r²SCAN predicts that interstitial carbon (C_i) in β-carborundum (3C polytype, charge state 0, point group D2d) (remark: the ground state's spin is unsure) has a C-C bond distance at the defect site of 1.375 Å and a net spin magnetic moment of 2 Bohr magnetons.